Computed values

We ran PBE+D3(BJ) on Ge$_{2}$SiN$_{4}$ (space group #9) (at 4 GPa) (remark: doubtful) and found that its hole eff. mass (directional harmonic avg.) is 1.311 m0. When Hf$_{2}$ZrC$_{3}$ (space group #69) is calculated with GGA-PBE, the volume per atom is 13 Å³ per atom.